Calculated properties

With r2SCAN+rVV10 and r2SCAN, we obtain for Sr4BiAsO (space group I4mm) (remark: signs depend on the cell's orientation) a piezoelectric strain coefficient (d15) of -0.6 pC/N, a piezoelectric strain coefficient (d31) of -2.5 pC/N and a piezoelectric strain coefficient (d33) of 9.3 pC/N.
Calculations on Li2PO2N (space group Cmc2_1) with r2SCAN (remark: signs depend on the cell's orientation) yield a piezoelectric strain coefficient (d15) of -3.5 pC/N, a piezoelectric strain coefficient (d24) of -1.6 pC/N, a piezoelectric strain coefficient (d31) of -2.2 pC/N, a piezoelectric strain coefficient (d32) of -3.1 pC/N and a piezoelectric strain coefficient (d33) of 5.0 pC/N.
With r2SCAN, we obtain for CuZn2GaS4 (space group I-42m) (remark: signs depend on the cell's orientation) a piezoelectric strain coefficient (d14) of -2.3 pC/N and a piezoelectric strain coefficient (d36) of -2.1 pC/N.
Calculations on Sr2ScGaS5 (space group Cmc2_1) with r2SCAN (remark: signs depend on the cell's orientation) yield a piezoelectric strain coefficient (d15) of 3.8 pC/N, a piezoelectric strain coefficient (d24) of -2.0 pC/N, a piezoelectric strain coefficient (d31) of 0.4 pC/N, a piezoelectric strain coefficient (d32) of 4.4 pC/N and a piezoelectric strain coefficient (d33) of -2.0 pC/N.
With r2SCAN+rVV10 and r2SCAN, we obtain for GeAsP (space group C2) (remark: signs depend on the cell's orientation) a piezoelectric strain coefficient (d34) of -0.2 pC/N and a piezoelectric strain coefficient (d36) of -1.2 pC/N.
With r2SCAN+U and HSE06, we obtain for MgV2O2F6 (space group P1) (remark: signs depend on the cell's orientation) a piezoelectric strain coefficient (d31) of -0.1 pC/N, a piezoelectric strain coefficient (d32) of 0.9 pC/N, a piezoelectric strain coefficient (d33) of -0.2 pC/N, a piezoelectric strain coefficient (d34) of -0.8 pC/N, a piezoelectric strain coefficient (d35) of 2.6 pC/N and a piezoelectric strain coefficient (d36) of -4.3 pC/N.
Calculations on AgCuGa2Te2Se2 (space group C2) with r2SCAN+rVV10 and r2SCAN (remark: signs depend on the cell's orientation) yield a piezoelectric strain coefficient (d14) of 0.0 pC/N, a piezoelectric strain coefficient (d16) of 1.8 pC/N, a piezoelectric strain coefficient (d21) of -1.2 pC/N, a piezoelectric strain coefficient (d22) of 0.4 pC/N, a piezoelectric strain coefficient (d23) of 0.7 pC/N and a piezoelectric strain coefficient (d25) of 1.0 pC/N.
Calculations on Cu2WSe4 (space group I-42m) with r2SCAN+rVV10 and r2SCAN (remark: signs depend on the cell's orientation) yield a piezoelectric strain coefficient (d14) of -4.7 pC/N and a piezoelectric strain coefficient (d36) of 2.0 pC/N.